Simulation summary

alpha-quartz SiO2 [P3221], Mg on Si's site next to Zr on Si's site, charge -2 by DFT (r2SCAN) -> Bader charge on a single O atom at 3.3 Å from the defect centre -1.49 e, Bader charge on a single Si atom at 3.4 Å from the defect centre 3.21 e, Bader charge on a single Si atom at 3.7 Å from the defect centre 3.22 e, Bader charge on a single Si atom at 3.8 Å from the defect centre 3.20 e, Bader charge on a single Si atom at 3.9 Å from the defect centre 3.20 e, Bader charge on a single Si atom at 4.1 Å from the defect centre 3.21 e
tetragonal SrTiO3 [I4/mcm], Re on Ti's site, charge +3 by DFT (r2SCAN) -> ⟨q_Bader⟩ over 6 O atoms at 1.9 Å from the defect centre -1.16 e, ⟨q_Bader⟩ over 8 Sr atoms at 3.5 Å from the defect centre 1.64 e, Bader charge on a single Ti atom at 4.0 Å from the defect centre 2.29 e, ⟨q_Bader⟩ over 2 O atoms at 4.3 Å from the defect centre -1.29 e, Bader charge on a single Ti atom at 5.5 Å from the defect centre 2.31 e
β-Ga2O3 [C2/m, No. 12], vacancy–Hf defect pair (V_Ga–Hf_Ga), defect charge -2, Ga site with CN = 4, host d(Ga–O) = 1.84–1.87 Å by DFT (r2SCAN) -> ⟨q_Bader⟩ over 2 O atoms at 2.0 Å from the defect centre -1.30 e, ⟨q_Bader⟩ over 4 O atoms at 2.1 Å from the defect centre -1.31 e, ⟨q_Bader⟩ over 4 Ga atoms at 2.9 Å from the defect centre 1.97 e, ⟨q_Bader⟩ over 3 Ga atoms at 3.4 Å from the defect centre 1.92 e, ⟨q_Bader⟩ over 2 O atoms at 3.8 Å from the defect centre -1.27 e
zircon-type ZrSiO4, vacancy–P defect pair (V_O–P_Si), charge state -3 by DFT (r2SCAN) -> Bader charge on a single O atom at 1.5 Å from the defect centre -1.41 e, ⟨q_Bader⟩ over 2 O atoms at 2.1 Å from the defect centre -1.18 e, Bader charge on a single Zr atom at 2.6 Å from the defect centre 2.56 e, Bader charge on a single Zr atom at 2.9 Å from the defect centre 2.37 e, Bader charge on a single Zr atom at 3.1 Å from the defect centre 2.71 e, ⟨q_Bader⟩ over 2 O atoms at 3.2 Å from the defect centre -1.49 e
bare Ti(0001), O atom (in C6H5CoO; bonded to C, and to 3 Ti of the surface) of the adsorbed product of the step CoCp(CO)2 → Co(C5H5)(CO)* + CO*, coverage 0.84 per nm² by r2SCAN on r2SCAN+rVV10 geometries (remark: the product may have lower forms) -> Bader atomic charge q(O) in the electronic ground state -1.25 e, atoms-in-molecules (AIM) charge on O with the core vacancy present and its charge counted -0.79 e, ΔN_Bader of the adsorbate (core-hole state minus ground state, overestimates charge transfer) 0.70
F-terminated amorphous Al2O3 (7.2 F nm⁻²), O atom (bonded to Ru, and to Al of the surface) of intact adsorbed RuO4, adsorbed at a surface density of 0.90 × 10¹⁴ per cm² by r2SCAN on r2SCAN+rVV10 geometries (remark: one small patch, and a learned potential made the glass; the surface is metastable, as it has a lower form) -> Bader atomic charge q(O) in the electronic ground state -0.81 e
hexagonal La2O3, Hf-on-La substitution, charge +1, on the O site with 4 La at 2.37 to 2.45 Å, atom: O with 1 Hf at 2.17 Å and 4 La at 2.61 to 2.87 Å, 2.2 Å from the defect by DFT (r2SCAN) -> ground-state q_Bader(O) -1.41 e, defect-induced change in the Bader charge on oxygen 0.03 e
ZnO(10-10) (wurtzite, clean surface), surface O atom (bonded to H and 3 Zn; level with the adsorbate-free surface's top heavy atom) beside the adsorbed product of the step MeOH → OMe* + H* (MeOH dissociates at a bond to H), adsorbed at a surface density of 0.75 × 10¹⁴ per cm² by r2SCAN on r2SCAN+rVV10 geometries (remark: the product may have lower forms) -> Bader atomic charge q(O) in the electronic ground state -1.30 e, atoms-in-molecules (AIM) charge on O with the core vacancy present and its charge counted -0.85 e
bare bixbyite In2O3(111), surface O atom (bonded to 3 In, and to Si of the adsorbate; 0.2 Å above the adsorbate-free surface's top heavy atom) beside reacted SiH2Cl2 (split into ClH2Si (on O) and Cl (on In)), coverage 0.56 per nm² by r2SCAN on r2SCAN+rVV10 geometries (remark: other products may be lower) -> Bader atomic charge q(O) in the electronic ground state -1.51 e, atoms-in-molecules (AIM) charge on O with the core vacancy present and its charge counted -0.91 e
monoclinic HfO2, Zr–Mg defect pair (Zr_Hf–Mg_Hf), charge state -2 by DFT (r2SCAN) -> Bader charge on a single O atom at 3.0 Å from the defect centre -1.30 e, Bader charge on a single O atom at 3.1 Å from the defect centre -1.35 e, Bader charge on a single O atom at 3.3 Å from the defect centre -1.38 e, Bader charge on a single O atom at 3.7 Å from the defect centre -1.37 e, Bader charge on a single O atom at 3.8 Å from the defect centre -1.36 e, ⟨q_Bader⟩ over 2 O atoms at 4.1 Å from the defect centre -1.36 e
slab of orthorhombic Hf0.5Zr0.5O2 between the (001) faces of two tungsten electrodes, with a further 6.0 O atoms per square nanometre, O atom (bonded to 2 Zr at 2.02 to 2.20 Å and 1 W at 2.09 Å; 2.4 Å from the defect's centre; 1.8 Å into the orthorhombic Hf0.5Zr0.5O2 from the electrode's outer plane that the polarization points towards) at F on O's site (2.4 Å into the orthorhombic Hf0.5Zr0.5O2 from the electrode's outer plane that the polarization points towards) in a stack by DFT (r2SCAN) (remark: one small model of the interface; the stack has a lower, rebuilt form) -> net atomic charge of O from Bader analysis of the ground state -1.29 e, electron gain on the core-hole atom in bands within about 1 eV of the Fermi level -0.03
monoclinic ZrO2, La–Cl defect pair (La_Zr–Cl_O), defect charge +2, O site with CN = 3, host d(O–Zr) = 2.05–2.16 Å by DFT (r2SCAN) -> Bader charge on a single O atom at 2.0 Å from the defect centre -0.99 e, ⟨q_Bader⟩ over 2 O atoms at 2.5 Å from the defect centre -1.33 e, Bader charge on a single O atom at 2.7 Å from the defect centre -1.35 e, Bader charge on a single Zr atom at 2.9 Å from the defect centre 2.59 e, Bader charge on a single Zr atom at 3.0 Å from the defect centre 2.62 e, Bader charge on a single O atom at 3.1 Å from the defect centre, the lower of 2 distinct values there -1.34 e
amorphous InGaZnO4 with a surface OH density of 6.9 nm⁻², surface O atom (bonded to Zn and Ga, and to Ti of the adsorbate; 0.5 Å below the adsorbate-free surface's top heavy atom) beside the adsorbed product of the step O-Ti(NMe2)3* + H2O → O-Ti(NMe2)2(OH)* + HNMe2 (earlier: Ti(NMe2)4 binds at O-H and loses NMe2 as HNMe2), adsorbed at a surface density of 0.86 × 10¹⁴ per cm² by r2SCAN on r2SCAN+rVV10 geometries (remark: one small patch, and a learned potential made the glass; the surface is metastable, as it has a lower form; the product may have lower forms) -> Bader atomic charge q(O) in the electronic ground state -1.24 e, atoms-in-molecules (AIM) charge on O with the core vacancy present and its charge counted -0.78 e
amorphous Al2O3 between TaN(001) electrodes, O atom (bonded to 1 Al at 1.71 Å and 1 Ta at 1.90 Å with an angle of 139°; 2.0 Å into the amorphous Al2O3 from the electrode's outer plane) in a stack by DFT (r2SCAN) (remark: one small model of the interface; the stack has a lower, rebuilt form) -> net atomic charge of O from Bader analysis of the ground state -1.44 e, electron gain on the core-hole atom in bands within about 1 eV of the Fermi level -0.01
ordered Hf0.5Zr0.5O2 [Pc, No. 7], vacancy–Ta defect pair (V_O–Ta_Hf), polar orthorhombic polymorph, (001) planes occupied alternately by hafnium and zirconium, defect of net charge -1 at the oxygen position 2.12 to 2.24 Å from 2 Hf and 2.15 to 2.26 Å from 2 Zr by DFT (r2SCAN) (remark: the vacancy's electrons may be shared out unevenly) -> ⟨q_Bader⟩ over 2 O atoms at 2.0 Å from the defect centre -1.33 e, Bader charge on a single O atom at 2.2 Å from the defect centre -1.34 e, Bader charge on a single Zr atom at 2.4 Å from the defect centre 2.27 e, Bader charge on a single Hf atom at 2.5 Å from the defect centre 2.41 e, Bader charge on a single Zr atom at 2.6 Å from the defect centre 2.36 e, Bader charge on a single O atom at 2.6 Å from the defect centre -1.32 e
TaN(001)/a-HfO2/TaN(001) stack with 4.8 extra O atoms per nm², O atom (bonded to 1 Al at 1.78 Å and 2 Hf at 2.03 to 2.15 Å; bonded to the added Al; 1.7 Å into the amorphous HfO2 from the electrode's outer plane) at Al on Ta's site (in the electrode's outer plane) in a stack by DFT (r2SCAN) (remark: one small model of the interface; the stack has a lower, rebuilt form) -> net atomic charge of O from Bader analysis of the ground state -1.48 e, electron gain on the core-hole atom in bands within about 1 eV of the Fermi level 0.00
Ru(0001), with a quarter layer of O in hcp hollows (2×2), surface O atom (bonded to 3 Ru, and to Hf of the adsorbate; 0.1 Å above the adsorbate-free surface's top heavy atom) beside intact adsorbed Hf(NEtMe)4, coverage 0.57 per nm² by r2SCAN on r2SCAN+rVV10 geometries -> Bader atomic charge q(O) in the electronic ground state -1.07 e, atoms-in-molecules (AIM) charge on O with the core vacancy present and its charge counted -0.75 e
F- and NH-terminated amorphous Si3N4 (4.3 and 4.3 per nm², respectively), O atom (in O2; bonded to O, and to N of the surface) of reacted O2 (split into O (on N) and O (on Si)), adsorbed at a surface density of 0.86 × 10¹⁴ per cm² by r2SCAN on r2SCAN+rVV10 geometries (remark: one small patch, and a learned potential made the glass; the surface is metastable, as it has a lower form; other products may be lower; less sure, as electrons probably drifted into a level that the hole pulls down) -> atoms-in-molecules (AIM) charge on O with the core vacancy present and its charge counted -0.17 e, ΔN_Bader of the adsorbate (core-hole state minus ground state, overestimates charge transfer) 0.75
amorphous Ta2O5 with a surface OH density of 4.7 nm⁻², surface O atom (bonded to 2 Ta, and to Ta of the adsorbate; 1.9 Å below the adsorbate-free surface's top heavy atom) beside the adsorbed product of the step O-Ta(NMe2)4* + H2O → O-Ta(NMe2)3(OH)* + HNMe2 (earlier: Ta(NMe2)5 binds at O-H and loses NMe2 as HNMe2), adsorbed at a surface density of 0.79 × 10¹⁴ per cm² by r2SCAN on r2SCAN+rVV10 geometries (remark: one small patch, and a learned potential made the glass; the surface is metastable, as it has a lower form; the product may have lower forms) -> Bader atomic charge q(O) in the electronic ground state -1.26 e, atoms-in-molecules (AIM) charge on O with the core vacancy present and its charge counted -0.78 e
Ti3AlC(001)/m-HfO2(001)/Ti3AlC(001) stack, O atom (bonded to 1 Al at 1.82 Å and 2 Hf at 2.06 to 2.10 Å; bonded to the added Al; 1.8 Å into the monoclinic HfO2(001) from the electrode's outer plane) at Al on Ti's site (in the electrode's outer plane) in a stack by DFT (r2SCAN) (remark: one small model of the interface; the stack's own moments are left out) -> net atomic charge of O from Bader analysis of the ground state -1.54 e, electron gain on the core-hole atom in bands within about 1 eV of the Fermi level -0.01
bare Cu2O(111), surface O atom (bonded to 3 Cu, and to Al of the adsorbate; 0.4 Å below the adsorbate-free surface's top heavy atom) beside reacted AlMe3 (split into CH3Al (on O), CH3 (on O) and CH3CuO (with CuO from the slab, with no bond to the surface)), coverage 0.81 per nm² by r2SCAN on r2SCAN+rVV10 geometries (remark: another termination may be more stable; the surface is metastable, as it has a lower form; includes a rearrangement of the slab; other products may be lower) -> Bader atomic charge q(O) in the electronic ground state -1.31 e, atoms-in-molecules (AIM) charge on O with the core vacancy present and its charge counted -0.84 e
rock-salt MgO, Au-on-Mg substitution, charge state +3 by DFT (r2SCAN) -> ⟨q_Bader⟩ over 6 O atoms at 2.0 Å from the defect centre -1.28 e, ⟨q_Bader⟩ over 9 Mg atoms at 3.1 Å from the defect centre 1.67 e
hydroxylated (001) face of anatase-phase TiO2 bearing 4.7 terminal OH groups per square nanometer, surface O atom (bonded to 2 H and Ti; donating 2 H bonds to Cl; 0.4 Å above the adsorbate-free surface's top heavy atom) beside intact adsorbed TiCl4, adsorbed at a surface density of 0.78 × 10¹⁴ per cm² by r2SCAN on r2SCAN+rVV10 geometries (remark: the real surface's full reconstruction is left out; a bond of the surface opens) -> Bader atomic charge q(O) in the electronic ground state -1.26 e, atoms-in-molecules (AIM) charge on O with the core vacancy present and its charge counted -1.12 e